Calculations on chalcopyrite BeGeN₂ with MACE-MPA-0 (machine-learned potential) (remark: without LO-TO splitting) yield a top optical phonon of 749 cm⁻¹.

Calculations on C₂H₆S₂ (#19) with rVV10 yield a hole mass (harmonic mean over directions) of 4.072 m_e.

With r2SCAN meta-GGA, we obtain for Sr₂YCo₃O₈ (#140) a net moment of 0.00 μB per atom.

With HSE06 hybrid DFT, we obtain for NdIrSb (#109) (under 3 GPa pressure) a calculated band gap of 0.00 eV.

Calculations on KLuTe2 (R-3m) with HSE06 hybrid DFT yield a calculated band gap of 1.95 eV.

Calculations on LaHfSbO₆ (#149) (-1% isotropic strain within the (112̄0) plane) with DFT (PBEsol) yield an onset of strong absorption (10 per μm) of 4.291 eV, a reflectance at 589 nm of 13.20 %, a refractive index at 589 nm of 2.141, an extinction coefficient at 589 nm of 0.000, a refractive index at 193 nm of 2.639 and an extinction coefficient at 193 nm of 0.708.

When unstrained Mo2B (CuAl2 type, I4/mcm) is measured, a = 5.543, c = 4.735 Å. When unstrained Mo2B (tetragonal, I4/mcm) is measured, the density is 9.31 g/cm³ (theoretical density). With r2SCAN meta-GGA, we obtain for tetragonal dimolybdenum boride (#140) (uniaxial strain ∥ [001]: +1%) a lattice constant a of 5.527 Å, a lattice constant c of 4.805 Å, a density of 9.172 g/cm³, a mean distance to the nearest neighbour of 2.378 Å, a shortest distance from B to its first shell of neighbours of 2.378 Å and a longest distance from B to its first shell of neighbours of 2.402 Å.

With HSEsol, we obtain for ordered Al₀.₂₅In₀.₁₂₅Ga₀.₆₂₅As₀.₈₇₅Sb₀.₁₂₅ (#6) (+1% axial strain along [001] at fixed cross-section) (remark: doubtful: the result may owe much to the strain of another method's geometry) a calculated smallest direct gap of 0.201 eV.

With PET-OMat-S (machine-learned potential), we obtain for BaPd2Al5 (Immm) a bulk modulus of 67 GPa.

Calculations on InAl₆As₃Sb₄ (#160) with DFT (PBEsol) yield a volume of 27.2 Å³ per atom.

With r2SCAN meta-GGA, we obtain for SrLaVO₄ (#63) a density of states within about 0.4 eV of the Fermi level of 0.237 states/eV per atom, a spin polarisation near the Fermi level of 98.52 %, a largest spin moment on one atom of 1.530 μB and an energy relative to the Cmmm structure of 0.72 meV/atom.

With PET-MAD-S 1.6 (machine-learned potential), we obtain for TiV₃C₃ (#160) a lowest optical phonon at the zone centre (negative if imaginary) of 107.4 cm⁻¹.

With HSE06+D3, we obtain for C₁₈H₁₀Cl₂O₂Se₂ (#2) (under 1 GPa pressure) (remark: doubtful) a hole mass (harmonic mean over directions) of 4.646 m_e.

Calculations on Fe₃Cu₂ (#164) with DFT-LDA yield a density of states within about 0.2 eV of the Fermi level of 0.872 states/eV per atom, a spin polarisation near the Fermi level of -74.05 % and a largest spin moment on one atom of 2.603 μB.

With PET-MAD-S 1.6 (machine-learned potential), we obtain for ordered Na₀.₈Cs₀.₂H (#166) an elastic constant C44 of 17.37 GPa, a Poisson's ratio (Hill average) of 0.147, a longitudinal speed of sound in a polycrystal of 4.116 km/s, a transverse speed of sound in a polycrystal of 2.648 km/s and an elastic Debye temperature of 336.6 K.

With DFT-LDA, we obtain for HfSn₂Se₆ (#148) (+2% (0001) biaxial strain, out-of-plane dimension fixed) a density of states within about 0.2 eV of the Fermi level of 0.179 states/eV per atom.

Calculations on Ba₂Au₆MgTl₅ (#6) with PET-MAD-S 1.6 (machine-learned potential) yield a lowest optical phonon at the zone centre (negative if imaginary) of 22.78 cm⁻¹.

With MS2, we obtain for ScInBr6 (Fm-3m) an energy of formation of -1.22 eV per atom.

With M06, we obtain for CaZrSeO6 (P312) a calculated band gap of 4.73 eV.

Calculations on Hf₂Sn₂C₃O (#166) (under 15 GPa pressure) with PET-OMAD-S (machine-learned potential) yield a bulk modulus of 236 GPa.

With mTASK, we obtain for K₂SI₃Br₃ (#42) an onset of strong absorption (10 per μm) of 2.008 eV, a reflectance at 589 nm of 32.92 %, a refractive index at 589 nm of 3.513, an extinction coefficient at 589 nm of 0.762, a refractive index at 193 nm of 1.272 and an extinction coefficient at 193 nm of 0.000.

With DFT (PBEsol), we obtain for Cu₂Te₂Se (#12) a volume of 21.3 Å³ per atom.

With DFT (PBEsol), we obtain for Y₄Ni₂ZnGa (#166) an elastic constant C33 of 129.1 GPa, an elastic constant C44 of 33.24 GPa, a Poisson's ratio (Hill average) of 0.316, a longitudinal speed of sound in a polycrystal of 4.511 km/s, a transverse speed of sound in a polycrystal of 2.342 km/s and an elastic Debye temperature of 286.2 K.

With DFT (PBEsol), we obtain for BaSrFe2O6 (P4/mmm) (spins 120° spiral) (remark: doubtful) an energy relative to the parallel start of 30.61 meV per Fe atom.